Within r²SCAN+rVV10, the reaction O-Mn(EtCp)* + H2O → O-Mn(OH)* + EtCpH (co-reactant's ligand exchange; following O-H* + Mn(EtCp)2 → O-Mn(EtCp)* + EtCpH; the grafted Mn is bonded to one O and one OH of the surface) on α-cristobalite SiO2(101) with 4.9 single silanols per nm² (1.63 nm² cell) (remark: this method missed its lab check on barriers) is found to have an activation barrier (from the adsorbed state) of 0.65 eV, a transition-state energy (relative to the separated reactants) of -0.14 eV, a reverse barrier (from the adsorbed products) of 0.56 eV and an overall barrier (largest rise from any state to a later one, desorption included) of 0.89 eV.